Task: estimate the r²SCAN and r²SCAN+rVV10 result for Cs2S3 in Cmc21.
Answer: ε∞ 3.70, ionic part of the relative permittivity 3.17, optical refractive index 1.92, optical anisotropy Δn 0.213, below-gap reflectance 0.100 and αe 18.9 Å³ per formula unit

Q: What does DFT-HSE06 give for SrZnTeO5 in C2/c?
A: The ε∞ is 3.40, the optical refractive index is 1.84, the optical anisotropy Δn is 0.045, the below-gap reflectance is 0.088 and the αe is 11.5 Å³ per formula unit.